Simulation summary

## acid dissociation [In(C6H6O7)(H2O)4]⁺(aq) ⇌ [In(C6H5O7)(H2O)3](aq) + H2O + H⁺(aq), ligand, in any protonation state: citrate
ωB97M-V/SMD//B3LYP-D4 with no outer waters and a literature proton hydration energy results
remark: this method missed its lab check; the method's mean absolute error on like measurements is 4.1 log units
pKa value at 25 °C: -3.6
standard free energy of reaction (ΔG°_r, 25 °C): -20.4 kJ mol⁻¹

## the aqueous equilibrium [La(OH)3(H2O)4] ⇌ [La(OH)4(H2O)]⁻ + 2 H2O + H⁺
LC-ωPBE-D3(BJ)/SMD//B3LYP-D4 with no outer waters and a literature proton hydration energy results
remark: the same calculation in ωB97M-V/SMD missed its lab check; the method's mean absolute error on like measurements is 4.1 log units
pKa value at 25 °C: 11.2

## [Ce(SO4)(H2O)7]⁺(aq) = [Ce(SO4)(OH)(H2O)6](aq) + H⁺(aq), ligand, in any protonation state: sulfate
ωB97M-V/C-PCM//B3LYP-D4 with no outer waters and a literature proton hydration energy results
remark: the same calculation in ωB97M-V/SMD missed its lab check
pKa value at 25 °C: 3.9

## [Ga(C3H2O4)(H2O)4]⁺(aq) = [Ga(C3H2O4)(OH)(H2O)3](aq) + H⁺(aq), ligand, in any protonation state: malonate
ωB97M-V/C-PCM//B3LYP-D4 with no outer waters and a literature proton hydration energy results
remark: the same calculation in ωB97M-V/SMD missed its lab check
pKa value at 25 °C: -4.7

## the aqueous equilibrium [Hf(C6H5O7)(OH)(H2O)3] ⇌ [Hf(C6H5O7)(OH)2(H2O)2]⁻ + H⁺, ligand, in any protonation state: citrate
PBE0-D3(BJ)/SMD//B3LYP-D4 with 12 explicit outer waters results
remark: the same calculation in ωB97M-V/SMD missed its lab check; the method's mean absolute error on like measurements is 2.2 log units
pKa value at 25 °C: 6.5

## [CoF(H2O)5]²⁺(aq) ⇌ [CoF(OH)(H2O)4]⁺(aq) + H⁺(aq)
r²SCAN-D4/SMD//B3LYP-D4 with no outer waters and a literature proton hydration energy results
remark: the same calculation in ωB97M-V/SMD missed its lab check; the method's mean absolute error on like measurements is 4.0 log units
pKa value at 25 °C: -3.6

## loss of H⁺ and H2O from [La(H2PO4)(H2O)8]²⁺ to give [La(HPO4)(H2O)7]⁺ in aqueous solution, ligand, in any protonation state: phosphate
r²SCAN-D4/SMD//B3LYP-D4 with 12 explicit outer waters results
remark: the same calculation in ωB97M-V/SMD missed its lab check; the method's mean absolute error on like measurements is 2.6 log units
pKa value at 25 °C: 1.4

## [Al(C2HO4)(H2O)4]²⁺(aq) ⇌ [Al(C2O4)(H2O)4]⁺(aq) + H⁺(aq), ligand, in any protonation state: oxalate
LC-ωPBE-D3(BJ)/SMD//B3LYP-D4 with no outer waters and a literature proton hydration energy results
remark: the same calculation in ωB97M-V/SMD missed its lab check; the method's mean absolute error on like measurements is 4.1 log units
pKa value at 25 °C: -6.7

## aqueous equilibrium HI ⇌ I⁻ + H⁺
ωB97M-V/SMD//B3LYP-D4 with no outer waters and a literature proton hydration energy results
remark: this method missed its lab check; the method's mean absolute error on like measurements is 3.0 log units
pKa value at 25 °C: -9.5
standard free energy of reaction (ΔG°_r, 25 °C): -54.5 kJ mol⁻¹

## [FeF2(H2O)4](aq) ⇌ [FeF2(OH)(H2O)]⁻(aq) + 2 H2O + H⁺(aq)
PBE0-D3(BJ)/SMD//B3LYP-D4 with no outer waters and a literature proton hydration energy results
remark: the same calculation in ωB97M-V/SMD missed its lab check; the method's mean absolute error on like measurements is 4.1 log units
pKa value at 25 °C: 14.1

## [PbCl(H2O)3]⁺(aq) = [PbCl(OH)(H2O)2](aq) + H⁺(aq)
ωB97M-V/SMD//B3LYP-D4 with no outer waters and a literature proton hydration energy results
remark: this method missed its lab check; the method's mean absolute error on like measurements is 4.1 log units
pKa value at 25 °C: 6.9
standard free energy of reaction (ΔG°_r, 25 °C): 39.4 kJ mol⁻¹

## the aqueous equilibrium [In(SO4)(H2O)5]⁺ ⇌ [In(SO4)(OH)(H2O)4] + H⁺, ligand, in any protonation state: sulfate
ωB97M-V/C-PCM//B3LYP-D4 with no outer waters and a literature proton hydration energy results
remark: the same calculation in ωB97M-V/SMD missed its lab check
pKa value at 25 °C: -4.8